Simulation summary

Task: estimate the r²SCAN shifted to the HSE06 gap result for triclinic CsNiHfS3 (space group P-1).
Answer: long-wavelength refractive index 2.59, ion-clamped dielectric constant 6.69, refractive index at 589 nm 2.48, long-wavelength birefringence 0.612, birefringence at a wavelength of 589 nm 1.029 and direct absorption onset at α = 1 μm⁻¹ 1.57 eV

Task: estimate the r2SCAN meta-GGA result for tetragonal TiMnCo2Ir2Ga2 (space group P-4m2).
Answer: compression modulus 206 GPa

Task: estimate the r2SCAN meta-GGA result for tetragonal Zr2BiSb2 (space group P4/mbm).
Answer: formation enthalpy -0.55 eV/atom

Q: What does r2SCAN meta-GGA give for ScTa6Cl18 (space group R-3)?
A: The Vzz(Sc) is -0.32 ×10²¹ V/m², the asymmetry parameter of the electric field gradient at Sc is 0.00, the magnitude of the Sc quadrupole coupling constant is 1.71 MHz, the highest nuclear quadrupole resonance frequency of scandium is 0.366 MHz, the Vzz(Ta) is -13.4 ×10²¹ V/m² and the asymmetry parameter of the electric field gradient at Ta is 0.03.

Q: What does r²SCAN+rVV10 give for orthorhombic C4H12Cl4N2Pt (space group Cmce)?
A: The mh* along a is 6.7 mₑ and the effective hole mass along the crystallographic c axis is 8.3 mₑ.

Task: estimate the r2SCAN meta-GGA result for tetragonal LiCuPu2O2Se2 (space group P-4m2).
Answer: basal-plane hole effective mass 5.5 mₑ and effective hole mass along the crystallographic c axis 12 mₑ

Q: What does r2SCAN meta-GGA give for Sc2MgNb (space group Cmmm)?
A: The reflectivity at 450 nm is 54 %, the reflectivity at 550 nm is 58 %, the reflectivity at 633 nm is 58 % and the reflectivity at 650 nm is 58 %.

Task: estimate the HSE06 hybrid DFT result for monoclinic MnSb2Te4 (space group C2/m).
Answer: theoretical minimum direct energy gap 1.10 eV and theoretical fundamental gap including spin–orbit effects 0.91 eV

Q: What does r²SCAN shifted to the HSE06 gap give for monoclinic YAgSeS (space group P21)?
A: The long-wavelength refractive index is 2.65, the ion-clamped dielectric constant is 7.05, the refractive index at 589 nm is 2.91, the long-wavelength birefringence is 0.088, the birefringence at a wavelength of 589 nm is 0.080 and the direct absorption onset at α = 1 μm⁻¹ is 2.52 eV.

Task: estimate the r2SCAN meta-GGA result for monoclinic Zr2TiCo4As4 (space group Pm).
Answer: minimum cobalt–arsenic bond distance d_min 2.32 Å, minimum titanium–arsenic bond distance d_min 2.56 Å and minimum zirconium–cobalt bond distance d_min 2.70 Å

Task: estimate the r²SCAN+rVV10 result for C16H12F4N2 (space group P21/c).
Answer: Vzz(N) -9.59 ×10²¹ V/m², asymmetry parameter of the electric field gradient at N 0.30, magnitude of the N quadrupole coupling constant 4.74 MHz and highest nuclear quadrupole resonance frequency of nitrogen 3.91 MHz

Q: What does r2SCAN meta-GGA give for triclinic PbAl2(SeO3)4 (space group P1)?
A: The r2SCAN band gap without spin-orbit coupling is 4.33 eV.

Q: What does r2SCAN meta-GGA give for hexagonal YPtP (space group P-6m2)?
A: The plasma energy ħω_p is 4.24 eV, the root mean square (RMS) electron velocity on the Fermi surface is 6.08 ×10⁵ m/s, the product of electrical resistivity ρ and carrier mean free path λ is 17.8 ×10⁻¹⁶ Ω m², the smallest intraband plasma frequency is 4.14 eV, the Drude plasma energy (maximum over directions) is 4.30 eV and the resistivity × MFP along the best axis is 16.2 ×10⁻¹⁶ Ω m².

Task: estimate the r²SCAN+rVV10 result for trigonal SrCa2Se3 (space group P-3m1).
Answer: distance to the convex hull 9 meV atom⁻¹, atomization energy per atom 4.76 eV/atom and volumetric mass density 4.11 g/cm³

Task: estimate the r²SCAN+rVV10 shifted to the HSE06 gap result for triclinic C8H20N2O4 (space group P-1).
Answer: long-wavelength refractive index 1.56, ion-clamped dielectric constant 2.42, refractive index at 589 nm 1.57, long-wavelength birefringence 0.126, birefringence at a wavelength of 589 nm 0.137 and Abbe number 58

Task: estimate the r²SCAN+U result for triclinic SrFeIrO5 (space group P-1).
Answer: theoretical minimum direct energy gap 0.27 eV

Task: estimate the r²SCAN+rVV10 result for triclinic C18H14N2O3 (space group P-1).
Answer: formation enthalpy -0.12 eV/atom

Q: What does r²SCAN+rVV10 give for rhombohedral Y3MgIn4Te8 (space group R-3m)?
A: The atomic volume is 31.9 Å3/atom.

Q: What does r²SCAN+rVV10 shifted to the HSE06 gap give for BAsO3 (space group P-1)?
A: The refractive index at 589 nm in a direction 27° from the b axis is 1.75, the n(589 nm) at 39° from c is 1.86 and the refractive index at 589 nm in a direction 29° from the a axis is 1.88.

Task: estimate the r²SCAN+U result for triclinic Cd2Fe(PO4)2 (space group P-1).
Answer: DOS effective mass md* of the conduction band 0.46 mₑ, CB effective density of states at room temperature 7.9e+18 cm^-3, gap to the next-higher conduction band in the same spin channel 0.86 eV, m*_DOS,h 29 mₑ, valence band effective density of states Nv at room temperature 3.8e+21 cm^-3 and valence-band separation Ev1 − Ev2 within the VBM spin channel 0.51 eV

Q: What does r2SCAN meta-GGA give for HfGa2Al (space group I-4m2)?
A: The magnitude of the Al quadrupole coupling constant is 4.76 MHz and the highest nuclear quadrupole resonance frequency of aluminum is 1.43 MHz.

Q: What does r2SCAN meta-GGA give for Nb3SiB (space group Cmcm)?
A: The average atomic basin volume of niobium from Bader analysis is 14.6 Å3, the average atomic basin volume of silicon from Bader analysis is 18.6 Å3 and the average atomic basin volume of boron from Bader analysis is 12.0 Å3.

Q: What does r2SCAN meta-GGA give for trigonal LaAlSi2 (space group P-3m1)?
A: The occupation n_3p per Si atom is 2.9 and the occupied Si 3p band centre relative to EF is -3.42 eV.

Task: estimate the r2SCAN meta-GGA result for rhombohedral Sr3Au4 (space group R-3).
Answer: L* value 73, CIE a* 2, colour coordinate b* 0.00 and chroma in the CIE L*a*b* colour space 2